{"compound": "SiH2Cl adsorbed on Si-terminated CoSi2(111) precovered with 9.0 Cl per nm²", "system": "1.12 nm² cell", "method": "rev-vdW-DF2", "remark": "may include a further rebuilding of the surface", "d_min(Si–Co), adsorbate Si to surface Co [angstrom]": 2.37, "shortest Si(adsorbate)–Si(surface) bond length [angstrom]": 2.92, "length of the longest Si-H bond within the adsorbed species [angstrom]": 1.50, "Si–Cl bond length in the adsorbate [angstrom]": 2.11}
{"compound": "Si2H6* on Co–Si-terminated CoSi(100) with 1.9 preadsorbed Cp groups per nm²", "system": "cell cross-section 1.56 nm^2", "method": "rev-vdW-DF2", "remark": "it may split as it lands", "d_min(Si–Co), adsorbate Si to surface Co [angstrom]": 2.27, "shortest Si(adsorbate)–Si(surface) bond length [angstrom]": 2.51, "d_min(H–Co), adsorbate H to surface Co [angstrom]": 1.53, "length of the longest Si-H bond within the adsorbed species [angstrom]": 1.80, "intramolecular Si–Si bond length of the adsorbed species [angstrom]": 2.53}